Calculated properties

Crystal; Space group; Method; Occupation n_5p per Ba atom; Centre of gravity of the occupied Ba 5p states with respect to the Fermi energy [eV]; Occupation n_4d per Mo atom; Centre of gravity of the occupied Mo 4d states with respect to the Fermi energy [eV]; Occupation n_4s per As atom; Centre of gravity of the occupied As 4s states with respect to the Fermi energy [eV]
Ba2Mo3As3; P-6m2; r²SCAN; 6.0; -14.30; 5.2; -2.70; 1.7; -11.01